{"formula": "CO/CoSi₂(110) with mixed Co/Si termination", "xc": "detailed balance with unit sticking on rev-vdW-DF2", "remark": "this method missed its lab check on binding energies", "common logarithm of the desorption rate coefficient k_des in s⁻¹ at 200 °C": -1.8, "common logarithm of the desorption rate coefficient k_des in s⁻¹ at 300 °C": 1.2, "common logarithm of the desorption rate coefficient k_des in s⁻¹ at 400 °C": 3.3}
{"formula": "bare W(110)", "case": "ordered monolayer of the phosphonic acid C10H6F17O3P (R-PO(OH)2 → RPO3* + H2, R = 1H,1H,2H,2H-perfluorodecyl)", "xc": "rev-vdW-DF2", "remark": "this kind of calculation missed its lab check", "grafting density giving the lowest per-molecule energy (of 2.36, 2.83 and 3.54) [molecules/nm²]": 3.54}